Computed values

With PBE, we obtain for the (11-20) surface of KYS2 [R-3m] (4.1 Å film) a surface energy per unit area of 0.5 J m-2. Calculations on a (110)-oriented surface of VCoSi [F4̄3m] (film thickness 5.7 Å) with PET-OMat-S (machine-learned potential) yield a surface energy per unit area of 2.5 J m-2. With PET-MAD-S 1.6 (machine-learned potential), we obtain for a (010)-oriented surface of SnGe₄Se₂Te₃ [Cm] (film thickness 4.1 Å) a surface energy per unit area of 0.2 J m-2. With PBEsol, we obtain for a (101̄0)-oriented surface of NbSiC₂ [P6₃mc] (film thickness 11.0 Å) (remark: doubtful: it includes the strain energy of another functional's geometry) a surface energy per unit area of 1.8 J m-2. With PBE+D3, we obtain for a (112̄0)-oriented surface of GaAl₃As₄ [R3m] (film thickness 8.0 Å) (remark: doubtful: it includes the strain energy of another functional's geometry) a surface energy per unit area of 0.9 J m-2. With PET-MAD-S 1.6 (machine-learned potential), we obtain for a (112̄0)-oriented surface of AgCuAl₃ [P3m1] (film thickness 4.2 Å) a surface energy per unit area of 1.0 J m-2. With PBEsol, we obtain for the (11-20) surface of V2STe2 [P-6m2] (5.6 Å film) a surface energy per unit area of 0.6 J m-2. Calculations on a (001)-oriented surface of Hf₂TiC₃ [Immm] (film thickness 4.8 Å) with PET-OMat-S (machine-learned potential) yield a surface energy per unit area of 3.4 J m-2. With PBEsol, we obtain for a (100)-oriented surface of InGaSb₂ [Pmn2₁] (film thickness 4.5 Å) a surface energy per unit area of 0.4 J m-2. Calculations on a (101̄0)-oriented surface of wurtzite aluminum nitride (film thickness 8.1 Å) with PBE+D3(BJ) (remark: doubtful: it includes the strain energy of another functional's geometry) yield a surface energy per unit area of 2.5 J m-2. Calculations on a (100)-oriented surface of cesium lead tribromide [I4/mcm] (film thickness 4.0 Å) with LDA yield a surface energy per unit area of 0.3 J m-2. Calculations on a (100)-oriented surface of TaMoN [P4/nmm] (film thickness 4.6 Å) with MACE-MPA-0 (machine-learned potential) yield a surface energy per unit area of 2.7 J m-2. With r2SCAN, we obtain for the (100) surface of ZrTi3O8 [Cmmm] (9.7 Å film) a surface energy per unit area of 1.0 J m-2. Calculations on a (100)-oriented surface of lautite (CuAsS) (film thickness 16.8 Å) with PBE+D3 (remark: doubtful: it includes the strain energy of another functional's geometry) yield a surface energy per unit area of 0.7 J m-2. Calculations on a (010)-oriented surface of Si₅C₃ [Cm] (film thickness 8.0 Å) with non-SCC DFTB (tight binding) (remark: doubtful: the cells may differ in a second way, such as a distortion that only some of them made, so their differences needn't come from the stated change) yield a surface energy per unit area of 1.1 J m-2. Calculations on a (311)-oriented surface of fcc magnesium metal (film thickness 9.5 Å) with PBEsol+D3(BJ) (remark: doubtful: it includes the strain energy of another functional's geometry) yield a surface energy per unit area of 1.0 J m-2. Measurements on Mg (P63/mmc) find a mean surface energy of 0.79 J/m². Calculations on the (110) surface of B2 MgAu [Pm-3m] (4.6 Å film) with PBEsol yield a surface energy per unit area of 1.0 J m-2. Calculations on a (010)-oriented surface of sodium nitrite [Imm2] (film thickness 5.4 Å) with LDA yield a surface energy per unit area of 0.5 J m-2. Calculations on a (112̄0)-oriented surface of CdZn₄S₃Te₂ [R3m] (film thickness 4.1 Å) with PBE yield a surface energy per unit area of 0.2 J m-2. Calculations on a (100)-oriented surface of Ag₂CuSn [Pmn2₁] (film thickness 4.6 Å) with PBE (remark: doubtful: it includes the strain energy of another functional's geometry) yield a surface energy per unit area of 0.6 J m-2. Calculations on a (010)-oriented surface of InGa₂Al₂As₅ [Imm2] (film thickness 4.0 Å) with PET-OMAD-S (machine-learned potential) yield a surface energy per unit area of 0.6 J m-2. Calculations on the (11-20) surface of HfMoN2 [P-6m2] (7.3 Å film) with revPBE (remark: doubtful: it includes the strain energy of another functional's geometry) yield a surface energy per unit area of 2.0 J m-2. With SevenNet-l3i5 (machine-learned potential), we obtain for a (001)-oriented surface of rutile chromium dioxide (film thickness 7.2 Å) a surface energy per unit area of 1.4 J m-2. Calculations on the (11-20) surface of K4ZnP2 [R-3m] (14.2 Å film) with r2SCAN yield a surface energy per unit area of 0.3 J m-2. With revPBE, we obtain for a (0001)-oriented surface of hexagonal close-packed technetium (film thickness 8.8 Å) (remark: doubtful: it includes the strain energy of another functional's geometry) a surface energy per unit area of 2.0 J m-2. Calculations on a (111)-oriented surface of potassium hexachloromolybdate(IV) [Fm3̄m] (film thickness 16.8 Å) with PBEsol yield a surface energy per unit area of 0.1 J m-2. Calculations on a (001)-oriented surface of ZrTi₄N₅ [I4/m] (film thickness 6.5 Å) with PBEsol (remark: doubtful: it includes the strain energy of another functional's geometry) yield a surface energy per unit area of 1.5 J m-2. Calculations on a (100)-oriented surface of Li₂BaGa₂ [I4/mmm] (film thickness 4.9 Å) with PBEsol yield a surface energy per unit area of 0.5 J m-2. Calculations on a (010)-oriented surface of platinum digermanide [Pnnm] (film thickness 6.2 Å) with LDA (remark: doubtful: it includes the strain energy of another functional's geometry) yield a surface energy per unit area of 1.3 J m-2. Calculations on a (001)-oriented surface of fcc elemental silver (film thickness 4.1 Å) with LDA (remark: doubtful: it includes the strain energy of another functional's geometry) yield a surface energy per unit area of 1.3 J m-2. As measured, Ag (Fm-3m) has a mean surface energy of 1.1 J/m². With PBEsol, we obtain for a (001)-oriented surface of Hf₂TiN₃ [Immm] (film thickness 9.4 Å) a surface energy per unit area of 3.1 J m-2. Calculations on a (110)-oriented surface of lutetium niobate [I4₁/amd] (film thickness 7.6 Å) with PET-OMAD-S (machine-learned potential) yield a surface energy per unit area of 0.4 J m-2.